{"formula": "Pt5 Si1 Zn1", "sg": "P4/mmm", "xc": "r2SCAN meta-GGA", "bulk modulus K [GPa]": 227}
{"formula": "Al2 Cl1 F1 O2", "sg": "P21/m", "xc": "r2SCAN+rVV10", "bulk modulus K [GPa]": 56}
{"formula": "CeRh3", "sg": "Pm-3m", "xc": "r2SCAN meta-GGA", "bulk modulus K [GPa]": 186}
{"formula": "C1 Fe1 Li2", "sg": "P6/mmm", "xc": "r2SCAN meta-GGA", "bulk modulus K [GPa]": 66}
{"formula": "LiGaGe-type lithium zinc antimonide", "xc": "r2SCAN meta-GGA", "bulk modulus K [GPa]": 51}
{"formula": "B1 Pt2 Y1", "sg": "P6222", "xc": "r2SCAN meta-GGA", "bulk modulus K [GPa]": 171}
{"formula": "Al5 La1 Ni2", "sg": "Immm", "xc": "DFT (PBE)", "bulk modulus K [GPa]": 95}
{"formula": "Eu1 Ga1 Ge1", "sg": "P-3m1", "xc": "r2SCAN meta-GGA", "bulk modulus K [GPa]": 55}
{"formula": "NaAuTlAs", "sg": "Ama2", "case": "no spin", "xc": "r2SCAN+rVV10", "bulk modulus K [GPa]": 30}
{"formula": "Li2(N3)Cl", "sg": "P21/m", "xc": "DFT (PBE)", "bulk modulus K [GPa]": 7}
{"formula": "Mn11 O24 Si1", "sg": "Pmmm", "xc": "r2SCAN+U", "bulk modulus K [GPa]": 254}
{"formula": "As1 Si1 Ta1", "sg": "P4/nmm", "xc": "r2SCAN meta-GGA", "bulk modulus K [GPa]": 169}
{"formula": "Al1 F2 H1 O1", "sg": "P1", "xc": "r2SCAN meta-GGA", "bulk modulus K [GPa]": 64}
{"formula": "Mn2 P2 Pa1", "sg": "I4/mmm", "xc": "r2SCAN meta-GGA", "bulk modulus K [GPa]": 143}
{"formula": "Co1 Ge1 Mg1", "sg": "P4/nmm", "xc": "r2SCAN meta-GGA", "bulk modulus K [GPa]": 104}
{"formula": "lithium aluminate", "sg": "Cccm", "xc": "r2SCAN meta-GGA", "bulk modulus K [GPa]": 171}